{"compound": "monoclinic ZrO2", "system": "defect pair of interstitial hydrogen and oxygen-site nitrogen, charge +1, spin 1/2, on the O site with 3 Zr at a mean 2.09 Å, about C1 symmetry, nucleus: Zr with 6 O at 2.05 to 2.23 Å and 1 N at 2.37 Å, 2.37 Å from the atom with the most spin", "method": "DD-PBE0 on HSE06 geometries", "remark": "this charge is never the stable one; the isotropic part is numerically unsure by about 3 MHz; the isotropic part lacks core polarization", "isotropic hyperfine parameter a for zirconium-91 [MHz]": -5.10}